{"compound": "interstitial O near the interface of amorphous HfO2 on amorphous In2O3", "system": "1.4 Å into the amorphous In2O3 from interface 1, bonded to 2 In + 1 O at charge +2, bonded to 4 In at charge -2", "method": "HISS", "remark": "one site in one model; shallow levels aren't counted; includes a wider rearrangement of the stack; the defect moves or rebonds away from this site; its depth differs with its charge", "equilibrium charge state for EF = E_VBM of a-In2O3 [e]": 2, "q at EF = E_CBM of amorphous In2O3 [e]": -2}